- GeSi5 (space group #119), neutral silicon vacancy (site 1 of 3), 30-atom cell, Ge-rich: PET-MAD-S 1.6 (machine-learned potential) E_form 4.0 eV
- MoSe8Ta3 (space group #1), neutral selenium vacancy (site 4 of 8), 24-atom cell, from the pure elements: optB88-vdW (remark: doubtful: it includes the strain energy of another functional's geometry) E_form 2.6 eV
- Ga4NP3 (space group #115), neutral phosphorus-on-nitrogen antisite, 32-atom cell, from the pure elements: PBEsol (remark: doubtful: it includes the strain energy of another functional's geometry) E_form -0.1 eV
- CdTe6Zn5 (space group #1), neutral tellurium vacancy (site 5 of 6), 24-atom cell, from the pure elements: LDA (remark: doubtful: it includes the strain energy of another functional's geometry) E_form 3.1 eV